Simulation summary

Calculations on CsRb3WSeO6 (space group P3) with DFT (PBE) yield a direction-averaged hole mass mh (harmonic mean) of 1.776 m0.
With PET-OMAD-S (machine-learned potential), we obtain for the neutral V_Si defect (site 2 of 2) in MoSiC2 (space group No. 156) (32-atom host supercell, chemical potentials taken from the elemental phases) a defect formation energy of 6.38 eV.
Calculations on zinc metaphosphate(001) surface (space group No. 15) (thickness t = 9.5 Å) with RPBE yield a VBM depth below vacuum of 7.06 eV.
Calculations on ordered Hf0.25Ti0.75N (space group No. 12) with DFT (r2SCAN) yield a density of states within about 0.2 eV of the Fermi energy of 0.410 states/eV per atom.
Calculations on a two-dimensional (2D) nanosheet of ordered MoS1.5Se0.5 (space group No. 11) (1 monolayer) with HSE06@PBE yield a calculated direct gap Eg,dir of 2.122 eV.
Calculations on LiRuGa2(110) surface (space group No. 225) (thickness t = 8.6 Å) with DFT (PBE) yield a workfunction of 4.23 eV.
With SevenNet-0 (machine-learned potential), we obtain for ordered ZnS0.5Te0.5 (space group No. 156) a V/N of 24.8 A^3/atom.
With DFT (r2SCAN), we obtain for Li4MgBi3 (space group No. 139) a V/N of 22.9 A^3/atom.